Calculated properties

orthorhombic YMnGa2 [No. 63] / r2SCAN meta-GGA / Y 4d PDOS at E_F (states/eV/Y atom): 0.59 / Mn 3d PDOS at E_F (states/eV/Mn atom): 0.76 / Ga 4s PDOS at E_F (states/eV/Ga atom): 0.024 / Ga 4p PDOS at E_F (states/eV/Ga atom): 0.23
orthorhombic Zr2Zn3Ga3 [No. 47] / r2SCAN meta-GGA / Zr 4d PDOS at E_F (states/eV/Zr atom): 0.58 / Zn 3d PDOS at E_F (states/eV/Zn atom): 0.009 / Ga 4s PDOS at E_F (states/eV/Ga atom): 0.011 / Ga 4p PDOS at E_F (states/eV/Ga atom): 0.14
tetragonal La2Pt4ZnSb3 [No. 115] / r2SCAN meta-GGA / La 5d PDOS at E_F (states/eV/La atom): 0.70 / La 4f PDOS at E_F (states/eV/La atom): 0.12 / Pt 5d PDOS at E_F (states/eV/Pt atom): 0.22 / Zn 3d PDOS at E_F (states/eV/Zn atom): 0.010 / Sb 5s PDOS at E_F (states/eV/Sb atom): 0.037 / Sb 5p PDOS at E_F (states/eV/Sb atom): 0.27
orthorhombic YTiFe10 [No. 47] / r2SCAN meta-GGA / Y 4d PDOS at E_F (states/eV/Y atom): 0.34 / Ti 3d PDOS at E_F (states/eV/Ti atom): 0.41 / Fe 3d PDOS at E_F (states/eV/Fe atom): 0.45
hexagonal Y2NiSi3 [No. 191] / r2SCAN meta-GGA / Y 4d PDOS at E_F (states/eV/Y atom): 0.61 / Ni 3d PDOS at E_F (states/eV/Ni atom): 0.37 / Si 3p PDOS at E_F (states/eV/Si atom): 0.13
tetragonal La5Sn2NTe [No. 123] / r2SCAN+rVV10 / Te 5p PDOS at E_F (states/eV/Te atom): 0.034
monoclinic Pt3Te2 [No. 15] / r2SCAN meta-GGA / Pt 5d PDOS at E_F (states/eV/Pt atom): 0.35 / Te 5s PDOS at E_F (states/eV/Te atom): 0.044 / Te 5p PDOS at E_F (states/eV/Te atom): 0.33
monoclinic Cr2Ni6Pt [No. 12] / r2SCAN meta-GGA / Cr 3d PDOS at E_F (states/eV/Cr atom): 1.00 / Ni 3d PDOS at E_F (states/eV/Ni atom): 1.13 / Pt 5d PDOS at E_F (states/eV/Pt atom): 0.62
Pd2Cu2Ag2Au [C2/m] / r2SCAN meta-GGA / Pd 4d PDOS at E_F (states/eV/Pd atom): 0.31 / Cu 3d PDOS at E_F (states/eV/Cu atom): 0.082 / Ag 4d PDOS at E_F (states/eV/Ag atom): 0.051 / Au 5d PDOS at E_F (states/eV/Au atom): 0.061
Fr3Ag2Br7 [I4/mmm] / r2SCAN+rVV10 / Ag 4d PDOS at E_F (states/eV/Ag atom): 0.31 / Br 4p PDOS at E_F (states/eV/Br atom): 0.23
tetragonal La2Pt4Zn3Ga [No. 115] / r2SCAN meta-GGA / La 5d PDOS at E_F (states/eV/La atom): 0.80 / La 4f PDOS at E_F (states/eV/La atom): 0.10 / Pt 5d PDOS at E_F (states/eV/Pt atom): 0.19 / Zn 3d PDOS at E_F (states/eV/Zn atom): 0.011 / Ga 4s PDOS at E_F (states/eV/Ga atom): 0.069 / Ga 4p PDOS at E_F (states/eV/Ga atom): 0.69
tetragonal Tm5Ir3 [No. 130] / r2SCAN meta-GGA / Tm 5d PDOS at E_F (states/eV/Tm atom): 0.59 / Ir 5d PDOS at E_F (states/eV/Ir atom): 0.18